At the hybrid DFT (HSE06) level, Mn$_{4}$AlC$_{2}$As (P$\bar{6}$m2) (magnetic ordering: ferromagnetic) (remark: doubtful; without LO-TO splitting) shows an ω$_{max}$(Γ) of 561 1/cm.
According to rVV10, C$_{26}$H$_{10}$F$_{4}$S$_{4}$ (P2$_{1}$/c) (at 1 GPa) (remark: without LO-TO splitting) has an ω$_{max}$(Γ) of 3162 1/cm.
At the rVV10 level, C$_{6}$H$_{8}$Cl$_{2}$N$_{2}$Ni (P2/c) (at 3 GPa) (remark: without LO-TO splitting) shows an ω$_{max}$(Γ) of 3206 1/cm.
At the PET-OMat-S (machine-learned potential) level, W$_{4}$CoAl$_{3}$ (Cm) (remark: without LO-TO splitting) shows an ω$_{max}$(Γ) of 358 1/cm.
At the DFT (r2SCAN) level, Gd3In5O12 (Ia-3d) (remark: without LO-TO splitting) shows an ω$_{max}$(Γ) of 678 1/cm.
According to DFT (PBEsol), Pt4Ge (P-1) (remark: without LO-TO splitting) has an ω$_{max}$(Γ) of 242 1/cm.
At the SevenNet-0 (machine-learned potential) level, SrReTeO$_{6}$ (P312) (remark: without LO-TO splitting) shows an ω$_{max}$(Γ) of 674 1/cm.
At the DFT (PBEsol) level, LuZrBi (P4/nmm) (remark: without LO-TO splitting) shows an ω$_{max}$(Γ) of 226 1/cm.
At the MACE-MPA-0 (machine-learned potential) level, LuGeTeO$_{6}$ (P312) (remark: without LO-TO splitting) shows an ω$_{max}$(Γ) of 603 1/cm.
According to PET-OMat-S (machine-learned potential), BaCuPb$_{2}$ (Cmcm) (remark: without LO-TO splitting) has an ω$_{max}$(Γ) of 141 1/cm.
According to MACE-MPA-0 (machine-learned potential), Mg$_{2}$Hg$_{3}$S$_{2}$Te$_{3}$ (R3m) (remark: without LO-TO splitting) has an ω$_{max}$(Γ) of 264 1/cm.
At the PET-OMat-S (machine-learned potential) level, In$_{5}$AlN$_{4}$P$_{2}$ (P3m1) (remark: without LO-TO splitting) shows an ω$_{max}$(Γ) of 692 1/cm.
At the PET-OMat-S (machine-learned potential) level, MnFe4Ni15 (P4/mmm) (remark: without LO-TO splitting) shows an ω$_{max}$(Γ) of 284 1/cm.
At the DFT (PBEsol) level, YCuF$_{6}$ (R$\bar{3}$m) (remark: doubtful; without LO-TO splitting) shows an ω$_{max}$(Γ) of 589 1/cm.
At the DFT (PBEsol) level, KNaAl2Ge2 (P4mm) (at 4 GPa) (remark: without LO-TO splitting) shows an ω$_{max}$(Γ) of 345 1/cm.
At the EAM (force field) level, Co$_{4}$Cu$_{5}$Ni (P2/m) (remark: without LO-TO splitting) shows an ω$_{max}$(Γ) of 302 1/cm.
According to PET-OMAD-S (machine-learned potential), Y$_{2}$WMoSi$_{2}$C (Cm) (remark: without LO-TO splitting) has an ω$_{max}$(Γ) of 751 1/cm.
At the PET-OMat-S+D3(BJ) (machine-learned potential) level, ZrTeHI (R3m) (remark: without LO-TO splitting) shows an ω$_{max}$(Γ) of 934 1/cm.
According to DFT (PBEsol), Li$_{2}$PtF$_{6}$ (Fm$\bar{3}$m) (remark: without LO-TO splitting) has an ω$_{max}$(Γ) of 624 1/cm.
At the DFT (PBEsol) level, Au2InBi (Pmmm) (remark: without LO-TO splitting) shows an ω$_{max}$(Γ) of 119 1/cm.
According to PET-MAD-S 1.6 (machine-learned potential), Hf$_{2}$RuPdP$_{2}$ (I$\bar{4}$2d) (remark: without LO-TO splitting) has an ω$_{max}$(Γ) of 307 1/cm.
At the BEEF-vdW level, Ba2LuBiO6 (C2/m) (remark: without LO-TO splitting) shows an ω$_{max}$(Γ) of 633 1/cm.
At the PET-OMat-S+D3(BJ) (machine-learned potential) level, HfMnRhGe (F$\bar{4}$3m) (remark: without LO-TO splitting) shows an ω$_{max}$(Γ) of 247 1/cm.
At the hybrid DFT (HSE06) level, Al$_{2}$ZrO$_{5}$ (Cmcm) (remark: without LO-TO splitting) shows an ω$_{max}$(Γ) of 862 1/cm.
According to MACE-MPA-0 (machine-learned potential), Sr$_{2}$BaBN$_{3}$ (P4/mmm) (remark: without LO-TO splitting) has an ω$_{max}$(Γ) of 1618 1/cm.
According to MACE-MPA-0 (machine-learned potential), ScSn$_{2}$TaO$_{6}$ (P4/mmm) (remark: without LO-TO splitting) has an ω$_{max}$(Γ) of 726 1/cm.
According to DFT (PBEsol), In$_{2}$Ga$_{2}$S$_{3}$Te (Pm) (remark: without LO-TO splitting) has an ω$_{max}$(Γ) of 338 1/cm.
At the PET-OMat-S (machine-learned potential) level, VNi$_{3}$Si$_{2}$ (P$\bar{6}$m2) (remark: without LO-TO splitting) shows an ω$_{max}$(Γ) of 415 1/cm.
According to DFT (PBEsol), Mg$_{3}$Pb$_{3}$Se$_{2}$Te$_{4}$ (P3m1) (remark: without LO-TO splitting) has an ω$_{max}$(Γ) of 275 1/cm.
According to MACE-MPA-0 (machine-learned potential), ScIn2AlN4 (I4/mmm) (remark: without LO-TO splitting) has an ω$_{max}$(Γ) of 520 1/cm.
At the DFT (PBEsol) level, VTaGe (I4/mmm) (remark: without LO-TO splitting) shows an ω$_{max}$(Γ) of 274 1/cm.
According to PET-MAD-S 1.6 (machine-learned potential), Rb$_{2}$GeH$_{5}$F (I4mm) (remark: without LO-TO splitting) has an ω$_{max}$(Γ) of 1826 1/cm.